Simulation summary

Q: What does ωB97M-V//r2SCAN+rVV10 with a CCSD(T) cluster correction give for the etch step (*O)2SiF2 + HCl(g) + H2O(g) → (*O)SiClF2 + *OH + H2O(g) (HCl breaking the Si-O back bond, with H2O as the proton's relay; once the site has reacted with 1 HF) on hydroxylated low-cristobalite SiO2(101) with 4.9 non-geminal silanols per nm² (surface area of 1.63 nm² per cell) (remark: not checked against measurements; a better way to the gas may need less)?
A: The product desorption energy is 0.57 eV.